Crystal  Space group  Functional  Result
tetragonal Ta2MnB2  P4/mbm  DFT-r2SCAN  average partial charge on tantalum by Bader partitioning 1.34 e; average partial charge on manganese by Bader partitioning 0.02 e; average partial charge on boron by Bader partitioning -1.35 e
AgTeO4  P2/m  r2SCAN+rVV10  average partial charge on silver by Bader partitioning 1.15 e; average partial charge on tellurium by Bader partitioning 3.31 e; average partial charge on oxygen by Bader partitioning -1.11 e
tetragonal Fe6RhIr  P4/mmm  DFT-r2SCAN  average partial charge on iron by Bader partitioning 0.33 e; average partial charge on rhodium by Bader partitioning -0.84 e; average partial charge on iridium by Bader partitioning -1.13 e
strontianite (SrCO3)  -  DFT-r2SCAN  average partial charge on strontium by Bader partitioning 1.69 e; average partial charge on carbon by Bader partitioning 2.33 e; average partial charge on oxygen by Bader partitioning -1.34 e